low-density a-InGaZnO4 (ρ = 4.75 g/cm³), Ga atom (neighbours O at 1.85, 1.87 and 1.89 Å; H at 1.63 Å; nearest metal Ga at 2.81 Å; 1.63 Å from the defect) at an O vacancy holding one H (charge +1; as H on metal; the missing O was bonded to 1 Ga and 2 Zn; nearest metals Ga at 1.8 Å, Zn at 2.1 Å, Zn at 2.8 Å, In at 3.1 Å and Ga at 3.7 Å)
functional: r2SCAN ΔSCF
remark: not checked against measurements; a learned potential made the glass; without the cell's charged background, about 0.2 eV higher per unit of positive charge
EB(Ga 2p) − ⟨EB(Ga 2p, defect-free film)⟩: 0.93 eV

OH-terminated amorphous SiO2 (4.1 OH nm⁻²), reaction C3H9Si* + H2 → C3H10Si + H* at a full inhibitor layer of hexamethyldisilazane (bound by SiMe3(NHSiMe3) + H* → SiC3H9* + SiC3H11N; 2.8 per nm²), cell footprint 1.45 nm²
functional: rev-vdW-DF2//r2SCAN+rVV10
remark: r2SCAN+rVV10 missed its lab check on layers' densities and losses; one patch of a glass that a learned potential made; the slab has a lower form
Ea from the adsorbed state: 2.41 eV
ETS relative to the separated reactants: 2.38 eV
energy of the adsorbed products relative to the separated reactants: 0.77 eV
overall reaction energy, separated reactants to separated products: 1.13 eV
desorption energy of the gaseous by-product: 0.36 eV

HfZrO4 in P-1, interstitial P, an ordered alloy, with the pure elements as reservoirs
functional: rev-vdW-DF2 with HSE06 band edges
remark: a lower state may be missing; not checked against measurements
defect formation energy with EF halfway between the VBM and CBM: 2.32 eV
most stable charge state with the Fermi level at midgap: 3 e

baddeleyite-type hafnium(IV) oxide, Rh(Hf), total magnetization (μB): 1 for q = -2, 0 for q = -3, metastable minimum for q = -3
functional: HSE06
remark: a lower electronic state was found; such values missed their lab check
structural relaxation energy of the q = -2 state from the atomic positions of the q = -3 state: 2.03 eV
structural relaxation energy of the q = -3 state from the atomic positions of the q = -2 state: 1.78 eV

CCHC* → CHC* + C* on Ru(10-11)
functional: r2SCAN+rVV10//rev-vdW-DF2
remark: not checked against measurements
ΔEr (each adsorbed species calculated separately): -0.95 eV

Si(111), with one H on each top Si atom, etch step (*Si)GeH2F + HF(g) + H2O(g) → *SiH + GeH2F2(g) + H2O(g) (HF breaking the last Ge-Si back bond, with H2O as the proton's relay), 1.15 nm² cell
functional: transition-state theory on HSE06-D3(BJ)//r2SCAN+rVV10 with a CCSD(T) cluster correction
remark: r2SCAN+rVV10 missed its lab check on barriers
log10 of the forward rate constant (s⁻¹) at 25 °C, starting from the adsorbed reactant: -27.9
log10 of the forward rate constant (s⁻¹) at 250 °C, starting from the adsorbed reactant: -11.5
log10 of the forward rate constant (s⁻¹) at 600 °C, starting from the adsorbed reactant: -2.8